Calculated properties

1. GaNb₄ScSi₃ (space group P2₁): r2SCAN meta-GGA total magnetic moment per atom 0.00 μB/atom
2. KP8 (space group P1): r2SCAN meta-GGA total magnetic moment per atom 0.00 μB/atom
3. rhombohedral CsGeCl3 (space group R3m): r²SCAN+rVV10 total magnetic moment per atom 0.00 μB/atom
4. Cu₄KP₂ (space group Cmmm): r2SCAN meta-GGA total magnetic moment per atom 0.00 μB/atom